Calculated properties

formula; system; method; remark; result
gas-phase ion-pair formation e⁻ + GeCl2(OEt) → GeCl(OEt)⁺ + Cl⁻ + e⁻; -; ωB97M-V//ωB97X-D3(BJ); not checked against measurements; 0 K thermochemical threshold energy 7.76 eV
the gas-phase dissociation WClBr3 → WBr3 + Cl; -; B2GP-PLYP-D3(BJ)//ωB97X-D3(BJ); not checked against measurements; bond dissociation energy (BDE) at 0 K 4.01 eV
a parallel bilayer of MoSe2 in AbA BcB stacking; under a vertical pressure of 2 GPa, sites lettered from the bottom, anions in capitals; optB86b-vdW; not checked against measurements; "potential step ΔV (upper minus lower vacuum) -77.5 mV; wavenumber of the rigid-layer shear mode 23.3 cm⁻¹; layer-breathing mode (LBM) frequency for rigid layers 39.7 cm⁻¹; energy spacing between the highest and second-highest valence bands at K 87 meV; average electrostatic potential at the top-layer atoms relative to the bottom-layer atoms -73.3 mV"
Si-doped monoclinic Hf0.5Zr0.5O2 (P21/c) with 3.12% of cation sites substituted; zero external stress, random alloy modelled by one Zr16Hf15SiO64 SQS; DFT-LDA; not checked against measurements; "shortest cell edge in the pseudocubic setting 5.055 angstrom; intermediate pseudocubic lattice parameter 5.132 angstrom; longest edge of the pseudocubic cell 5.242 angstrom"
indium monoarsenide; Cu interstitial (Cu_i), q = +1, without phonon-carrier scattering; r2SCAN + T-matrix and Boltzmann transport; "this method missed its lab check on dopants that give free carriers; the defect's scattering is probably a little low; the host's gap nearly or wholly closes in this functional"; "defect density required to reduce the lattice thermal conductivity by 10% at 300 K 1.2e+19 cm^-3; defect density required to reduce the lattice thermal conductivity by 50% at 300 K 2.5e+20 cm^-3"
bare W(110); "C atom (in C8H23HfN4; bonded to 2 H and N, and to 3 W of the surface) of reacted Hf(NMe2)4 (split into C8H23HfN4 (on W) and H (on W)), coverage 0.88 per nm²"; r2SCAN on r2SCAN+rVV10 geometries; other products may be lower; "ground-state QTAIM charge of C -0.15 e; QTAIM charge of C in the presence of the core hole, including the hole's charge -0.90 e; extra electrons in the adsorbate's Bader volumes with the core hole relative to the ground state (overestimate of charge transfer) 0.70"
an isolated pair of neutral Ca and W atoms; lowest electronic state found, classical scattering by the repulsive part of the potential, by centre-of-mass energy; scalar-relativistic PBE0; not checked against measurements; "MTCS at 100 eV 4.21 Å²; MTCS at 300 eV 2.64 Å²; MTCS at 1000 eV 1.45 Å²; MTCS at 3000 eV 0.762 Å²"
gas-phase dissociative electron attachment e⁻ + Rh(acac)(cod) → Rh(acac)⁻ + cod; acac: acetylacetonato, cod: 1,5-cyclooctadiene; ωB97M-V//ωB97X-D3(BJ); "not checked against measurements; a ground state's spin is unsure; spin-contaminated"; 0 K thermochemical threshold energy 3.03 eV
Al(CH3)Cl* on Co(0001); -; rev-vdW-DF2; some starts fell apart, so it may be short-lived; "net Bader charge of the adsorbate 0.52 e; work function change upon adsorption at one adsorbate per 0.85 nm² -0.19 eV; maximum harmonic vibrational wavenumber of the adsorbate 3024 cm⁻¹"
the gas-phase dissociative ionization e⁻ + MoCl2Br → MoCl2⁺ + Br + 2 e⁻; -; PBE0-D3(BJ)//ωB97X-D3(BJ); not checked against measurements; 0 K thermochemical threshold energy 11.99 eV
Re(0001) + 3.8 F nm⁻² (terrace); etch step *ReF5 + *F → ReF6(g) (the Re is an adatom, and takes F from the terrace), simulation cell with a 1.05 nm² cross-section parallel to the surface; r2SCAN+rVV10; the open-shell product is less sure; ΔE_ZPE for the reaction to the separated products -0.01 eV
antipolar orthorhombic Hf0.5Zr0.5O2 (space group Pbca) with substitutional germanium at 6.25% of cation sites and charge-uncompensated vacancies at 1.56% of O sites; zero external stress, random alloy modelled by one Hf15Zr15Ge2O63 SQS; r2SCAN+rVV10; -; volume per cation 33.18 Å3